Calculated properties

[RPBE ΔSCF on r2SCAN+rVV10 geometries] bare NiAl(110), surface Al atom (bonded to 6 Ni and 2 Al, and to Cl of the adsorbate; 0.2 Å above the adsorbate-free surface's top heavy atom; one of 2 alike) beside intact adsorbed GaCl3, coverage 1.08 per nm² (remark: its lab check passed, but had no case like this; its calibration, in a metal, may not carry over; at best metastable, as a reacted form is lower): Al 2p3/2 core-electron binding energy (CEBE) from E_F on a scale anchored to one measured line = 72.96 eV
[HSE06 on r2SCAN+rVV10 geometries] polar orthorhombic (Pca21) ZrO2 with Y on 6.25% of the cation sites, Ti on 3.12% of the cation sites and compensating vacancies on 1.56% of the O sites, stress-free, one quasi-random Zr29Y2TiO63 cell, uniform polarization reversal with the polar and spacer layers swapping roles: calculated band-gap energy (at the transition state) = 4.45 eV
[r2SCAN+rVV10//rev-vdW-DF2] decomposition of surface-bound CCCCC to surface-bound CCC and C2 on aluminum-terminated RuAl(100) (remark: not checked against measurements): Δ_rE for separately adsorbed species = 0.75 eV
[HSE] bixbyite indium oxide, interstitial N atom, charge +1, spin 1, about C1 symmetry, nucleus: In with 6 O at 2.07 to 2.25 Å, 2.94 Å from the atom with the most spin (remark: the isotropic part lacks core polarization): ¹¹⁵In isotropic hyperfine constant = 24.4 MHz, anisotropic ¹¹⁵In hyperfine interaction constant b (A∥ = a + 2b) = 5.64 MHz
[ωB97M-V/C-PCM//B3LYP-D4] ClO⁻-mediated Si–H bond oxidation of the Si model cluster SiH(SiH3)2–H in water, 3 more waters included explicitly, 1 mol dm⁻³ etchant, oxidation proceeds stepwise (remark: this method missed its lab check; the change with temperature is unreliable): log10 of the reaction rate per bond in 1/s from the Eyring equation at 80 °C with 1 M etchant = -2.4
[GGA-PBEsol] cubic In2LiPd (Fm-3m) (remark: not checked against measurements): (ħω_p)² = 46.9 eV²
[r²SCAN] hexagonal zinc oxide (P63mc), Cu_Zn at the (0001) I1 stacking fault, q = -1 (remark: not checked against measurements; the charge may not stay on the guest): dopant segregation energy at the site closest to the fault plane, taken from the side of the polar fault with the lower dopant energy, negative values meaning segregation is favored = 0.039 eV, dopant segregation energy at the most favorable site near the fault, taken from the side of the polar fault with the lower dopant energy, negative values meaning segregation is favored = -0.009 eV
[HSE06-D3(BJ)//r2SCAN+rVV10 with a CCSD(T) cluster correction] dimer-reconstructed Si(100)-(2×1) surface with each dimer atom capped by one Cl, etch step (*Si)GeCl3 + Cl(g) → *Si• + GeCl4(g) (Cl• breaking the last Ge-Si back bond, from the Ge side; once the site has reacted with 2 Cl2; Ge in place of the reacting Si atom), surface unit cell of 1.18 nm² (remark: this method missed its lab check on barriers; a lower path may exist; includes the strain of a crowded layer; semilocal DFT tends to lower or remove radicals' barriers; without the halogen atom's spin-orbit coupling): apparent activation barrier relative to the separated reactants = 0.44 eV
[LAK + Landauer transport] bcc Mo Σ3(110) twist GB with H solute, interstitial segregant, 4.75 atoms/nm² of boundary (remark: the same calculation in r2SCAN missed its lab check on pure metals' clean boundaries; may not be converged): excess specific resistance relative to the clean boundary = 0.119 fΩ m², area-normalized resistance = 0.911 fΩ m², average electron reflection coefficient = 50.3 %, G/A (Landauer) = 0.5522 ×10¹⁵ S/m²
[LAK on r2SCAN geometries] amorphous In-Ga-Zn oxide (In:Ga:Zn = 1:1:4), O vacancy (charge +1; the missing O was bonded to 4 Zn; nearest metals Zn at 1.8 Å, Zn at 1.9 Å, Zn at 2.0 Å, Zn at 2.3 Å and Ga at 3.5 Å) (remark: not checked against measurements; a learned potential made the glass; this form is never the stable one in HSE06): standard deviation of the full EPR spectrum due to In, Ga and H hyperfine splittings = 2.6 mT, standard deviation of the full EPR spectrum due to In, Ga and H hyperfine splittings excluding the largest-contributing nucleus = 1.3 mT, spin PR (fraction of the ~160-atom supercell) = 0.085
[r2SCAN+rVV10] freestanding (110)-oriented cubic Fm-3m ZrO2 thin film with a thickness of 7 cation layers, adsorbates: none, symmetry: constrained (remark: the same calculation in HSE06 missed its lab check; keeps its phase only while its symmetry is held; the k-mesh can miss a band edge): ionization energy from the bulk VBM averaged over both surfaces = 5.61 eV
[r2SCAN on r2SCAN+rVV10 geometries] adsorbate-free Ru(0001), surface Ru atom (bonded to 9 Ru, and to Cl of the adsorbate; level with the adsorbate-free surface's top heavy atom; one of 7 alike) beside reacted Si2Cl6 (split into ClSi (on Ru), 3 × Cl (on Ru) and Cl2Si (on Ru)), adsorbed at an areal density of 0.99/nm² (remark: other products may be lower): Bader charge on Ru in the ground state = 0.10 e, final-state partial charge on Ru from Bader analysis, including the charge of the core hole = -0.19 e, max–min spread in initial-state Ru 3d5/2 chemical shifts among like atoms = 0.12 eV
[r²SCAN] interstitial F at the Σ11 (113)[1-10] symmetric tilt grain boundary in L12 Al3Sc, areal solute density 0.9 atoms/nm² (remark: not checked against measurements): segregation energy from the same sort of site in bulk Al3Sc (negative if bound) at the most stable site = -1.33 eV
[r2SCAN+rVV10//rev-vdW-DF2] reaction Ti(CH3NCH2)* → Ti* + CH3NCH2* on Al-terminated γ-TiAl(110) (remark: the same calculation in rev-vdW-DF2 missed its lab check; the surface itself rearranges; the energy of spin polarization is rev-vdW-DF2's; a much lower path may exist; the slab's lower magnetic state isn't used): activation energy from the adsorbed reactant = 1.94 eV
[transition-state theory on optB88-vdW//r2SCAN+rVV10] amorphous Al2O3 with 7.2 OH per nm², reaction [C6H13S]* + Mo(CO)6 → [C6H13S]Mo(CO)5* + CO at a full inhibitor layer of hexanethiol (bound by HexSH + OH* → C6H13S* + H2O; 4.5 per nm²), less one molecule per cell,, 1.11 nm² cell, gas at 10 Pa (remark: not checked against measurements; one patch of a glass that a learned potential made; the slab has a lower form; with estimated vibrations): log10(net TOF / s⁻¹) at 150 °C, without competing reactions = -21.1, log10(net TOF / s⁻¹) at 250 °C, without competing reactions = -17.1, log10(net TOF / s⁻¹) at 350 °C, without competing reactions = -14.4
[B3LYP-D4/C-PCM] fourth intermediate in the aqueous cleavage of the Si-N bond of SiF3-N(SiH3)2 (a cluster model of silicon nitride) by H2PO4⁻, 3 further explicit waters, etchant at 1 mol/L, associative path; at this point: adduct: internuclear distance of the scissile Si–N bond to the leaving group = 1.973 Å
[rev-vdW-DF2] CH3CH(CH3)OH(ads) → CH3CH(CH2)OH(ads) + H(ads) on Rh(111) at a PF3 precoverage of 3.0 nm⁻², 1.01 nm² surface supercell: transition-state C–H bond length for the bond being broken = 1.52 Å, ν‡ (magnitude of the imaginary frequency, fixed slab) = 923 cm^-1, Bader charge on the adsorbate in the transition state (net) = 0.12 e, ΔZPE‡ (forward) = -0.14 eV
[HSE06-D3(BJ)//r2SCAN+rVV10] otherwise clean GaN(10-10), reaction H* + H* → H2(g) (recombinative desorption) at two bonded surface atoms (Ga-H and N-H), 1.32 nm² cell (remark: not checked against measurements): overall reaction energy, products separated = 2.02 eV, reaction energy to the adsorbed products, before desorption = 1.84 eV, E_des of the gaseous product = 0.19 eV
[RPBE//rev-vdW-DF2] the reaction CH3C(C)NCCHN* → CH3C(C)NC* + HCN* on Al/Co-terminated CoAl(110) (remark: not checked against measurements; the program warned about an electronic state): Δ_rE for separately adsorbed species = -0.53 eV
[r2SCAN-D4//ωB97X-D3(BJ)] gaseous BBr, name: boron monobromide (remark: not checked against measurements): EA (adiabatic) = 0.43 eV, anion VDE = 0.69 eV
[a collision-limit estimate on r2SCAN-D4//PBE0-D3(BJ)] gas-phase reaction Cd(OEt)2 → Cd(OEt) + OEt (remark: not checked against measurements): upper bound on log10(k∞/s⁻¹) at 200 °C = -8.3, upper bound on log10(k∞/s⁻¹) at 300 °C = -3.3, upper bound on log10(k∞/s⁻¹) at 400 °C = 0.2
[r²SCAN] a-In–Ga–Zn–O with cation ratio In:Ga:Zn = 2:3:1, Zn atom (neighbours O at 1.90, 1.99, 2.00 and 2.11 Å; nearest metal Ga at 2.82 Å; 5.11 Å from the defect) at an O vacancy (charge +1; the missing O was bonded to 1 In, 1 Ga and 1 Zn; nearest metals In at 1.9 Å, Zn at 2.3 Å, Ga at 2.6 Å, In at 3.0 Å and In at 3.2 Å) (remark: a learned potential made the glass; this form is never the stable one in HSE06): l = 0 component of the spin population in the atom's PAW augmentation sphere = 0.003 electrons, p component of the local spin magnetization in the PAW sphere = 0.001 electrons, d component of the site-projected spin magnetisation (PAW sphere) = 0.001 electrons
[r2SCAN-D4//ωB97X-D3(BJ)] the gas-phase dissociative ionization e⁻ + TiCl → Ti⁺ + Cl + 2 e⁻ (remark: not checked against measurements): thermodynamic threshold (T = 0 K) = 11.27 eV
[r2SCAN ΔSCF on r2SCAN+rVV10 geometries] gaseous bis(1-dimethylamino-2-propoxo)nickel (Ni(dmap)2), O atom (bonded to C and Ni; one of 2 alike), isolated molecular species (remark: its lab check passed, but lacked some of these elements): O 1s core ionization energy (vacuum-level reference, calibrated using one measured peak) = 535.14 eV, O 1s BE shift from O with 2 bonded H neighbors in H2O vapor = -4.76 eV, initial-state term of ΔE_B(O 1s) relative to O attached to 2 H in H2O gas = -1.98 eV, screening term in ΔE_B(O 1s) relative to O bound to 2 H in H2O(g) = -2.78 eV